Simulation summary

DFT (PBE) run on NdY (R-3m) (remark: not the ground state) finished: average volume per atom = 33.6 Å^3/atom
PET-MAD-S 1.6 (machine-learned potential) run on TaNbS2Te2 (P-6m2), neutral Te vacancy, 24-atom cell, from the pure elements (remark: doubtful: it includes the strain energy of another functional's geometry) finished: defect formation enthalpy ΔHf = 1.76 eV
DFT (r2SCAN) run on (11-20) SrAlSnH surface (P3m1, trigonal), film 6.7 angstroms in thickness finished: ionization potential = 4.06 eV
optB88-vdW run on Hf3S3Te2Se (P31m, trigonal) (remark: doubtful: it includes the strain energy of another functional's geometry) finished: mixing enthalpy with respect to P3m1 HfSSe and P3m1 HfSTe = 1.736 meV atom⁻¹
r²SCAN+rVV10 run on (010) lithium indium diselenide surface (Pna21, orthorhombic), film 8.6 angstroms in thickness finished: E_vac − E_CBM = 3.95 eV
vdW-DF-cx run on RuNiSi4 (P4/mmm), Pd substituting for Ru, 1 in 4 finished: electronic DOS in a window of about ±0.4 eV centered on the Fermi energy = 0.282 states/eV per atom
DFT (PBEsol) run on aluminum phosphide, (110) thin film, ≈10-Å-thick layer finished: theoretical minimum vertical band gap = 1.241 eV
DFT (PBE) run on calcium tungstate (I41/amd, tetragonal) finished: one-third of the trace of the high-frequency dielectric tensor = 3.212; vs experiment: CaWO4 (scheelite, I41/a): electronic permittivity = 3.75 (along c)
hybrid DFT (HSE06) run on MgCd2ZnSe4 (R3m, rhombohedral), As(Se) defect (next to 3 Cd and 1 Mg), 6.25% As-doped finished: theoretical HOMO-LUMO gap = 0.000 eV
PW91 run on Ga2AlAsSb2 (Imm2, orthorhombic), neutral V(Ga) defect (next to 2 As and 2 Sb), supercell size: 30 atoms, reference: pure elements (remark: doubtful: it includes the strain energy of another functional's geometry) finished: defect formation enthalpy ΔHf = 1.95 eV
DFT (PBE) run on (0001) hcp rhodium surface (P63/mmc, hexagonal), film 4.4 angstroms in thickness finished: electronic DOS in a window of about ±0.2 eV centered on the Fermi energy = 2.010 states/eV per atom
DFT (PBEsol) run on (0001) hexagonal sodium antimonide surface (P63/mmc, hexagonal), film 14.2 angstroms in thickness finished: E_vac − E_CBM = 2.29 eV; vs experiment: Na3Sb (P63/mmc): electron affinity = 2.1 eV
DFT (PBE) run on ruthenium dioxide (P42/mnm, tetragonal), neutral H(i) defect, 24-atom supercell finished: electronic DOS in a window of about ±0.4 eV centered on the Fermi energy = 0.591 states/eV per atom
DFT (PBEsol) run on cubic SrTiO3 (Pm-3m), neutral H interstitial, 40-atom cell finished: maximum host-atom displacement = 0.176 Å
DFT (PBEsol) run on ZrTiO4 (Pmma), (100) surface, 3.9 Å film finished: ionization potential = 7.13 eV
DFT (r2SCAN) run on RuAl2 (Fddd, orthorhombic), Si(Al) defect, 6.25% Si-doped finished: a = 4.693 Å, b = 7.977 Å, lattice parameter c = 8.773 Å, mean dopant–neighbour distance over the 10 closest atoms = 2.610 Å, volumetric strain based on volume per atom = -0.439 %
revPBE+D3 run on PbSn3O4, Cu(Pb) defect in a sheet, 1 out of 4 finished: maximum site-projected spin moment = 0.521 μB
DFT (PBEsol) run on (100) diplatinum silicide surface (I4/mmm, tetragonal), film 7.9 angstroms in thickness finished: specific surface energy = 1.86 J/m^2
DFT (PBEsol) run on Ga2AlP3 (P3m1), (11-20) surface, 5.8 Å film finished: ionization potential = 5.51 eV
HSE06@PBE run on (010) niobium pentoxide surface (Pmmn, orthorhombic), film 19.3 angstroms in thickness finished: E_vac − E_CBM = 3.80 eV; vs experiment: Nb2O5 (phase not stated): electron affinity = 4.25 eV (from conduction band minimum versus vacuum)
SevenNet-l3i5 (machine-learned potential) run on chalcopyrite-type zinc silicon phosphide, neutral P(Zn) defect, supercell size: 32 atoms, reference: pure elements finished: defect formation enthalpy ΔHf = 2.41 eV
PET-OMat-S (machine-learned potential) run on Sc4YN5 (C2/m), (100) surface, 4.7 Å film finished: specific surface energy = 2.86 J/m^2
DFT (r2SCAN) run on PtMn (P4/mmm), (101) surface, 8.9 Å film (remark: not the ground state) finished: ⟨dNN⟩ = 2.657 Å, film thickness (nucleus to nucleus) = 6.918 Å, shortest interatomic distance = 2.608 Å
DFT (LDA) run on (010) Cd2ZnSeTe2 surface (Imm2, orthorhombic), film 4.3 angstroms in thickness finished: ionization potential = 5.34 eV
DFT (PBE) run on (100) GaAlWO6 surface (P-421m, tetragonal), film 4.6 angstroms in thickness finished: specific surface energy = 0.88 J/m^2
PBE+D3(BJ) run on α-quartz silica (P3221, trigonal), Ag(Si) defect, 1 out of 9 finished: theoretical max. energy gap near EF = 3.834 eV, theoretical HOMO-LUMO gap = 0.000 eV; vs experiment: undoped SiO2 (quartz, P3121): band gap = 9.0 eV (approximate)
PBE+D3(BJ) run on SnSiO4 (Cmmm) finished: theoretical energy band gap = 1.62 eV
DFT (PBEsol) run on BaSrGa3Al (P3m1) finished: average volume per atom = 27.2 Å^3/atom
DFT (PBE) run on (10-10) TiNbC2 surface (R-3m, rhombohedral), film 4.5 angstroms in thickness finished: ⟨dNN⟩ = 2.029 Å, film thickness (nucleus to nucleus) = 3.421 Å, shortest interatomic distance = 1.999 Å
PBE+D3(BJ) run on ordered In0.75Ga0.25Se (Pm, monoclinic) finished: CBM effective mass = 0.07 mₑ
DFT (PBEsol) run on TiCrC2 (R-3m) (remark: doubtful) finished: electronic DOS in a window of about ±0.2 eV centered on the Fermi energy = 0.499 states/eV per atom, mean Fermi speed = 2.788 10⁵ m/s
DFT (PBEsol) run on Ti4GaAlC2 (P-6m2, hexagonal), neutral Ti(Al) defect, 32-atom supercell finished: electronic DOS in a window of about ±0.4 eV centered on the Fermi energy = 0.514 states/eV per atom